First-principles data

1. thermal ALD of CoSi2 on Si-terminated CoSi2(111) from Co(EtCp)2, then SiCl4, then H2, doses: 10 Pa for 2 s then 100 Pa for 10 s then 100 Pa for 10 s, with 5 s purges: a mean-field microkinetic model on RPBE//rev-vdW-DF2 (worse than guessing on published processes) (remark: this model missed its lab check; growth from the precursor alone may be false; the model has no sink for the precursor's carbon, so any that stays limits growth; no growth of CoSi2; that may be false, as this functional puts deposition too far uphill) net Co GPC at 100 °C 0.00 atoms/nm², net Si GPC at 100 °C 0.00 atoms/nm², net Co GPC at 200 °C 0.00 atoms/nm², net Si GPC at 200 °C 0.00 atoms/nm², net Co GPC at 300 °C 0.00 atoms/nm², net Si GPC at 300 °C 0.00 atoms/nm²